r2SCAN predicts that aluminum diffusion by exchange with a vacancy in cubic TaC [Fm-3m, no. 225] (on C's site, paired with a vacancy of C) has a Bader atomic charge of aluminum in the transition-state configuration of 0.87 e, a magnetic moment of Al at the transition state of 0.0 Bohr magnetons, a relaxation volume ΔV_rel at the transition state of 15.3 Å^3, a minimum Al-C distance at the transition state of 1.91 Å and a minimum Al-Ta distance at the transition state of 2.42 Å.
r2SCAN predicts that an Al atom (bonded to 4 O at 1.74 to 1.82 Å; 3.0 Å into the amorphous Al2O3 from the electrode's outer plane) in a stack of TaN(001)/a-Al2O3/TaN(001) MIM structure with 4.8 added oxygen atoms per nm² (remark: one small model of the interface; the stack has a lower, rebuilt form) has a topological (Bader) charge of Al in the ground state of 2.58 e and an increase in electron population on the core-hole atom from states within about 1 eV of the Fermi energy of 0.00.